Calculated properties

We ran BEEF-vdW on TiWS2Se2 (P-6m2, no. 187) and found that its density of states within about 0.2 eV of the Fermi level is 0.156 states/eV per atom. We ran r2SCAN on Cu3AsTe2Se2 (C2, no. 5) (uniaxial strain ε = +3% along [001]) and found that its density of states within about 0.2 eV of the Fermi level is 0.306 states/eV per atom, its energy relative to the unstrained cell is 2.886 meV/atom and its uniaxial stress, positive in tension is 1.324 GPa. When RuV3 (Pm-3n, no. 223) is calculated with mBEEF (remark: doubtful: the average over energy may be far from the value at the Fermi level itself, and can even change the other way), the density of states within about 0.2 eV of the Fermi level is 0.796 states/eV per atom. We ran HSE06 on Ti4ZnInN2 (P-6m2) and found that its density of states within about 0.2 eV of the Fermi level is 0.322 states/eV per atom. When VSi2 (Fddd) (-1% biaxial strain in the (100) plane) is calculated with r²SCAN+rVV10, the density of states within about 0.2 eV of the Fermi level is 0.432 states/eV per atom, the energy relative to the unstrained cell is 3.624 meV/atom and the mean in-plane stress, positive in tension is -4.819 GPa. When WVTi (I4mm, no. 107) is calculated with optB86b-vdW, the density of states within about 0.2 eV of the Fermi level is 1.488 states/eV per atom and the mean Fermi velocity is 3.073 10⁵ m/s. We ran HSE06 on MoTaSe2Te2 (P3m1, no. 156) (under biaxial strain of +1.6% in the (0001) plane) and found that its density of states within about 0.2 eV of the Fermi level is 0.389 states/eV per atom. When ZnCu2Ni (Fm-3m, no. 225) is calculated with WC, the density of states within about 0.2 eV of the Fermi level is 0.430 states/eV per atom and the mean Fermi velocity is 7.403 10⁵ m/s. We ran BEEF-vdW on Ni2CuSb (Fm-3m) and found that its density of states within about 0.2 eV of the Fermi level is 0.540 states/eV per atom and its mean Fermi velocity is 5.870 10⁵ m/s. When Z phase (CrTaN) (under biaxial strain of -0.5% in the (100) plane) is calculated with HISS, the density of states within about 0.2 eV of the Fermi level is 0.261 states/eV per atom, the energy relative to the unstrained cell is 1.118 meV/atom and the mean in-plane stress, positive in tension is -3.412 GPa. When GeSbTe3 (P2_1/m, no. 11) (pressure: 0.5 GPa) is calculated with LDA (remark: doubtful), the density of states within about 0.2 eV of the Fermi level is 0.566 states/eV per atom. When Au5Fe (Cmmm, no. 65) (cell parameters taken from PdAu5) is calculated with LDA, the density of states within about 0.2 eV of the Fermi level is 1.074 states/eV per atom, the spin polarisation near the Fermi level is -72.80 % and the largest spin moment on one atom is 3.022 μB. When RbCO3 (R-3c, no. 167) is calculated with HISS (remark: doubtful: the average over energy may be far from the value at the Fermi level itself, and can even change the other way), the density of states within about 0.2 eV of the Fermi level is 1.098 states/eV per atom. We ran WC on Heusler Fe2MnSi and found that its density of states within about 0.2 eV of the Fermi level is 0.999 states/eV per atom, its mean Fermi velocity is 1.345 10⁵ m/s, its spin polarisation near the Fermi level is 98.21 % and its largest spin moment on one atom is 2.337 μB. When YCuIn3 (I4mm) is calculated with r²SCAN+SOC, the density of states within about 0.2 eV of the Fermi level is 0.209 states/eV per atom. When α-Pt2Si (under biaxial strain of -1.2% in the (100) plane) is calculated with PBEsol, the density of states within about 0.2 eV of the Fermi level is 0.263 states/eV per atom, the mean Fermi velocity is 9.827 10⁵ m/s, the energy relative to the unstrained cell is 3.663 meV/atom and the mean in-plane stress, positive in tension is -3.059 GPa. We ran vdW-DF2 on TiMo2C3 (I4/mmm, no. 139) and found that its density of states within about 0.2 eV of the Fermi level is 0.516 states/eV per atom. We ran r2SCAN on Al2In2PSb3 (R3m, no. 160) and found that its density of states within about 0.2 eV of the Fermi level is 0.032 states/eV per atom. We ran PBEsol on AlZnPdBa (R3m, no. 160) and found that its density of states within about 0.2 eV of the Fermi level is 0.728 states/eV per atom, its mean Fermi velocity is 4.852 10⁵ m/s, its shear modulus (Hill average) is 19.78 GPa, its Young's modulus (Hill average) is 52.86 GPa, its elastic constant C11 is 122.8 GPa and its elastic constant C12 is 49.56 GPa. We ran MS2 on In3AgRh2 (P4/mmm, no. 123) and found that its density of states within about 0.2 eV of the Fermi level is 0.393 states/eV per atom. When PtAl3 (P-3m1) is calculated with vdW-DF-cx, the density of states within about 0.2 eV of the Fermi level is 0.345 states/eV per atom and the mean Fermi velocity is 6.923 10⁵ m/s. We ran LDA on Au2Ba (P6/mmm, no. 191) (remark: doubtful) and found that its density of states within about 0.2 eV of the Fermi level is 0.367 states/eV per atom and its mean Fermi velocity is 5.993 10⁵ m/s. When RhW (P4/mmm, no. 123) is calculated with r²SCAN+rVV10, the density of states within about 0.2 eV of the Fermi level is 0.437 states/eV per atom, the mean Fermi velocity is 8.002 10⁵ m/s, the Drude plasma energy (mean over directions) is 7.290 eV, the Drude plasma energy (in the basal plane) is 7.500 eV, the Drude plasma energy (along c) is 6.851 eV and the resistivity times mean free path, ρλ (mean over directions) is 7.788 10⁻¹⁶ Ω m². When PbPd2Mn (Fm-3m, no. 225) is calculated with AM05, the density of states within about 0.2 eV of the Fermi level is 0.481 states/eV per atom, the mean Fermi velocity is 6.227 10⁵ m/s, the spin polarisation near the Fermi level is -13.03 % and the largest spin moment on one atom is 3.872 μB.